Calculated properties

Crystal, Space group, Functional, Enthalpy of formation [eV atom⁻¹]
Ba2MnGe3, Fddd, GGA-PBE, -0.4